Calculated properties

compound  space group  system  theory  remark  result
amorphous In-Ga-Zn oxide (In:Ga:Zn = 1:1:2)  -  O atom (neighbours Ga at 1.84 Å (which has 4 O), Ga at 1.88 Å (4 O), Zn at 2.06 Å (4 O), Zn at 2.44 Å (4 O)), defect-free, quenched sample 5, 1 eV broadening, energy scale calibrated to ZnO's measured peak  r2SCAN with a full core hole  not checked against measurements; a learned potential made the glass  peak cross-section of the O K-edge absorption (the only peak) 1.69 Mb
β-Si3N4  -  O(i)-P(Si), M_tot = 0 μ_B at q = +1, M_tot = 1 μ_B at q = 0, metastable state at q = 0  DD-r2SCAN  the pair isn't bound at some charges  transition level above valence band (+1/0) 4.60 eV; transition level below conduction band (+1/0) 2.35 eV
bond scission of adsorbed CH3C(CH3)NCCH3 that gives CH3C(CH3)N* and CH3C* on the Al-terminated (10-11) surface of Ni2Al3  -  -  optB88-vdW//rev-vdW-DF2  not checked against measurements  reaction energy (each species adsorbed separately) -1.50 eV
anatase TiO2  I41/amd  Zn on Ti's site, net spin 1 μB at charge +1 and 0 μB at charge 0  r2SCAN  the same atoms are lower as another defect; this method missed its lab check  transition level above valence band (+1/0) 0.18 eV; transition level below conduction band (+1/0) 2.34 eV
amorphous mixed oxide of indium, gallium and zinc in the atomic proportions 3:1:2  -  O atom (bonded to 3 In and 1 Zn; 2.93 Å from the defect) at an O vacancy with one H 4.0 Å away (charge -1; as H on metal; the missing O was bonded to 2 In and 2 Zn; the metals nearest to the vacant site are In at 1.3 Å, In at 1.7 Å, In at 2.8 Å, Zn at 3.8 Å and Ga at 3.8 Å)  HSE06 on r2SCAN geometries  such values missed their lab check; a learned potential made the glass; metals trap two of the electrons, and in HSE06 such forms are almost never as stable as charge +1  quadrupole coupling C_Q of ¹⁷O 1.00 MHz
clean Au(111) surface  -  N atom (in C2H6N; bonded to 2 C, and to 2 Au of the surface) of the adsorbed product of the step SiMe3(NMe2) → SiMe3* + NMe2*, adsorbed at a surface density of 0.86 × 10¹⁴ per cm²  PBEsol ΔSCF on r2SCAN+rVV10 geometries  not checked against measurements; the real surface's full reconstruction is left out; the product may have lower forms  core-level N 1s binding-energy shift (relative to N bonded to 2 C and Si in gaseous SiMe3(NMe2), after adding the adsorbate-free surface's work function) -0.96 eV
gas-phase ligand exchange WH2Cp2 + SiH2I2 → WHCp2I + SiH3I  -  -  ωB97X-D3(BJ)  -  W-I distance (new bond in the first product) 2.77 Å; W-I Mayer bond order (new bond in the first product) 0.82; Hirshfeld charge on the W in the first product 0.23 e; Si-H distance (new bond in the second product) 1.48 Å; Si-H Mayer bond order (new bond in the second product) 0.95; Hirshfeld charge on the Si in the second product 0.28 e
bare zinc-blende ZnS(110)  -  O atom (bonded to Mo, and to Zn of the surface; one of 2 alike) of intact adsorbed MoO2Cl2, adsorbed at a surface density of 0.82 × 10¹⁴ per cm²  r2SCAN on r2SCAN+rVV10 geometries  less sure, as electrons probably drifted into a level that the hole pulls down  Bader charge of O (with the core hole, counting its charge) -0.61 e; adsorbate's gain of Bader electrons with the core hole (which overstates the charge transfer) 0.46
3-atom tin cluster adsorbed on θ-TaN(0001) whose next N sites are all filled by NH  -  lowest-energy isomer identified, without surface reaction  PBEsol  the same calculation in r2SCAN+rVV10 missed its lab check; an idealized termination  binding energy per atom against isolated adatoms (positive if bound) -0.42 eV; energy to detach one atom as an isolated adatom -0.39 eV
the reaction Ni(CH2CHCH2)(Cp)* → Ni(Cp)* + CH2CHCH2* on Ni/Si-terminated NiSi(111) precovered with 3.5 CH3 per nm²  -  1.16 nm² cell  RPBE//rev-vdW-DF2  the layer rearranges into a higher form than its reference, and a lower one may exist; DFT didn't follow the whole path  energy of the transition state relative to the gas-phase reactant 1.12 eV
isolated Os adatom on Rh(100)  -  -  transition-state theory on r2SCAN+rVV10  this method missed its lab check on barriers; the program warned about an electronic state; the prefactor is assumed, and may be tenfold off  rate per path of exchange with a surface atom (25 °C) 1.2 s⁻¹; rate per path of exchange with a surface atom (100 °C) 350 s⁻¹; rate per path of exchange with a surface atom (250 °C) 240000 s⁻¹; rate per path of exchange with a surface atom (400 °C) 8.8e+06 s⁻¹
gaseous As(SH)3  -  name: tris(sulfanyl)arsine  G0W0@ωB97X-D3(BJ)//ωB97X-D3(BJ)  not checked against measurements  binding energy of occupied level 8 (counted from the highest, with levels of like energy grouped) 22.5 eV; binding energy of occupied level 9 (counted from the highest, with levels of like energy grouped) 24.2 eV
α-cristobalite SiO2(101) with 4.9 single silanols per nm²  -  band of the O-H stretch of hydrogen-bonded OH bonded to Si (2 modes per cell) at the reacting site before the step Hf-O-H* + GaMe3 → Hf-O-GaMe2* + CH4 (earlier: HfCl4 binds at O-H and loses Cl as HCl, then H2O replaces the grafted group's Cl with OH, releasing HCl (three times)), 1.6 nm² cell  r2SCAN+rVV10  such values missed their lab check in r2SCAN+rVV10  harmonic wavenumber (intensity-weighted mean) 3338 cm-1; harmonic wavenumber with D in place of H 2438 cm-1
Ru(10-10) with a terrace Cl density of 6.5 per nm²  -  etch step *RuO2Cl + *Cl → RuO2Cl2(g) (the Ru is an adatom, and takes Cl from the terrace), surface area of 0.92 nm² per cell  r2SCAN+rVV10  not checked against measurements; a higher saddle may lie on the way; r2SCAN+rVV10's magnetism here may be an artefact; the saddle may be that of another motion  activation barrier 0.78 eV; overall barrier (largest rise from any state to a later one, desorption included) 6.17 eV
HfO2 (polar orthorhombic, No. 29) doped with Ba and Nb on 3.12% and 6.25% of the cation sites respectively  -  zero stress, single Hf29Nb2BaO64 SQS cell, homogeneous polarization switching with polar and spacer layers interchanged  r2SCAN  not checked against measurements  energy of the reversed state relative to the start, with the dopants left in place -1.7 meV per formula unit; spontaneous polarization (half the charge switched along c) 51.5 μC/cm²
amorphous HfO2 film on amorphous In2O3  -  O atom (bonded to 1 N at 1.31 Å and 2 In at 2.26 to 2.34 Å; bonded to the added N; 1.7 Å into the amorphous In2O3 from the interface) at an O vacancy with 2 N in place of 2 O beside it (charge +5; spin moment 1 μB; 0.7 Å into the amorphous In2O3 from the interface) in a stack  PBEsol ΔSCF on HSE06 geometries  atoms' shifts narrowly missed their lab check; one small model of the interface; includes a wider rearrangement of the stack; an unsure alignment; atoms move off their sites; the defect has rebonded away from its first site  initial-state part of the O 1s shift (relative to the mean line inside the amorphous In2O3 without the defect) 1.81 eV; final-state (screening) part of the O 1s shift (relative to the mean line inside the amorphous In2O3 without the defect) 0.41 eV
amorphous InGaZnO4 with 6.9 OH per nm²  -  band of the symmetric C-H stretch of CH3 bonded to Sn (3 modes per cell) at the reacting site before the step O-SnMe3* + H2O → O-SnMe2(OH)* + CH4 (earlier: SnMe4 binds at O-H and loses Me as CH4), 1.2 nm² cell  rev-vdW-DF2  such values missed their lab check in r2SCAN+rVV10; one small patch, and a learned potential made the glass  harmonic wavenumber (intensity-weighted mean) 2946 cm-1
isolated Ru atom adsorbed at the B-type ledge of Ag(111) (triangular microfacet geometry)  -  -  PBEsol  the adatom is metastable, as it's lower once it enters or rearranges the surface  energy at the step's foot relative to the terrace -1.021 eV
Cl atom on Ni-terminated δ-Ni2Si(100) with axes b < a < c and a N(CH3)2 precoverage of 3.8 nm⁻²  -  in-plane cell area 1.05 nm²  r2SCAN+rVV10//rev-vdW-DF2  the same calculation in rev-vdW-DF2 missed its lab check on clean surfaces; may include the slab's own magnetism; the layer rearranges into a higher form than its reference, and a lower one may exist  adsorption energy (negative if bound) -3.52 eV; change in adsorption energy from the clean surface (positive if weaker) 0.16 eV
GeS2 (amorphous)  -  one CH4 molecule, saddle-point configuration at one amorphous cell's bottleneck, nearest atom 2.28 Å from the bottleneck center in the gas-free matrix, minimum penetrant–matrix distance H–S 2.67 Å  r2SCAN+rVV10  a learned potential made the glass; what the saddle joins is unconfirmed; the barrier is only a lower bound for its path; one of the path's saddles is unconfirmed, so the barrier may be too low  harmonic wavenumber of the guest with the glass held still (13th highest mode) 220 cm-1; harmonic wavenumber of the guest with the glass held still (14th highest mode) 150 cm-1
In on Si's site near the interface of SiO2 on Si(001) (model 3)  -  3.4 Å into the Si from interface 1  r2SCAN  one site in one model; shallow levels aren't counted  stable charge across the gap of Si -1 e
GaAs  -  V(As)-C(As), M_tot = 0 μ_B at q = +2, M_tot = 1 μ_B at q = +1  HSE06  one charge is never the lowest (negative U); other motions may carry the capture; such barriers missed their lab check, and real ones can be far lower  Marcus capture barrier (electron capture at charge +2) 0.10 eV
Mo at the coincidence interface of Ru(0001) with TiN(001)  -  substituting for Ru 3.1 Å from the interface plane, one solute atom per 1.01 nm², matched at 16:11 surface cells, rotated by 4.3°, TiN strained by 3.1% and -0.2%  r2SCAN  not checked against measurements; an idealized interface, with no sites tried inside the TiN  segregation energy from a substitutional site in bulk Ru (negative if bound) -0.33 eV
Ge  -  V(Ge)-Sb(Ge), at the measured lattice, charge 0, spin 1/2, about Cs symmetry, nucleus: Ge with 3 Ge at 2.45 Å and 1 Sb at 2.66 Å, 6.06 Å from the atom with the most spin  HSE06  the isotropic part lacks core polarization  principal ⁷³Ge hyperfine value (smallest in size) -12.0 MHz; principal ⁷³Ge hyperfine value (middle in size) -12.2 MHz; principal ⁷³Ge hyperfine value (largest in size) -17.1 MHz
surface step Al(CH3)2Cl2* + RuCl3* → Ru(CH3)Cl3* + Al(CH3)Cl2* on the Al/Ru-terminated (110) face of RuAl  -  -  optB88-vdW//rev-vdW-DF2  this method puts whole depositions too far uphill; a bond is so stretched that an adsorbate may be little more than its pieces  reaction energy (each species adsorbed separately) -1.02 eV
monoclinic ZrO2  No. 14  N(O)-N(O), net charge -1, electron spin 1/2, host O sites with 4 bonds to Zr averaging 2.21 Å and 4 averaging 2.21 Å, symmetry close to Ci  DD-PBE0 on HSE06 geometries  this charge is never the stable one  net spin on all the N atoms 0.85 electrons; net spin on all the O atoms 0.11 electrons; net spin on all the Zr atoms 0.04 electrons
the aqueous cleavage of the Si-N bond of Si(OH)F2-NHSiH3 (a cluster model of silicon nitride) by HF with HCl  -  3 further explicit waters, etchant at 1 mol/L, its parts already together, associative path  PBE0-D3(BJ)/SMD//B3LYP-D4  this method missed its lab check; the change with temperature is unreliable; ωB97M-V's Si-N barriers are far below those from measured etch rates  log10 of the Eyring rate per bond in s⁻¹ (80 °C, 1 mol/L of preassociated etchant) 4.4
gas-phase abstraction reaction of ZrCl4 with GeH3 to give ZrCl3 and GeH3Cl  -  -  PW6B95-D3(BJ)//ωB97X-D3(BJ)  the same calculation in ωB97M-V missed its lab check on transition metals' reaction enthalpies  reaction enthalpy at 298 K 66.9 kJ/mol
F interstitial in a stack of monoclinic ZrO2(010) between two TiN(001) electrodes with 5.5 more O per nm²  -  electrode side of interface 1, 2.4 Å from the interface, 9.2×10¹³ /cm²  HSE06  one site in one model; the defect moves or rebonds away from this site  Bader charge of the F atom -0.88 e
FE-phase HfO2 (Pca21) with [La] = 12.5% of cation sites, compensating [V_O] = 3.12% of O sites and the dopants filling consecutive cation c-planes one by one  -  at zero stress, Hf28La4O62 supercell without domain walls, tensor axes: 1 long axis, 3 along P (P = 0 in fluorite)  r2SCAN+rVV10  not checked against measurements; the polar phase is strongly distorted  piezoelectric constant d33 -2.2 pm/V; piezoelectric constant d31 -0.2 pm/V; piezoelectric constant d32 -1.3 pm/V; piezoelectric constant d15 -0.2 pm/V; piezoelectric constant d24 5.9 pm/V; piezoelectric constant d33,f of a clamped film (along c) -2.75 pm/V
a free-standing (11-20) film of 7 cation layers cut from hexagonal (P-3m1) La2O3  -  indexed on a 3.9 × 3.9 × 6.1 Å cell, bare  HSE06 on r2SCAN+rVV10 geometries  this method missed its lab check; the k-mesh can miss a band edge  ionisation energy (from the bulk band edge, mean of both faces) 4.95 eV
Si0.5Ge0.5(100)-(2×1):H (one H per dimer atom)  -  etch step F2(g) → F (on a further Si) + F (on the site's own Si), with the surface's Ge-Si (the named bond) parted, and Ge-H formed (the first reaction of F2 near the Si-Ge back bond of (*Ge)2(*GeH)SiH), near the site: one Ge that starts bonded to Si at 2.39, Si at 2.40, Si at 2.44 and Ge at 2.45 Å, 1.22 nm² cell  r2SCAN+rVV10  one random arrangement of the alloy  change in the cell's outward dipole (with the products adsorbed, from the surface before the step) -0.17 e Å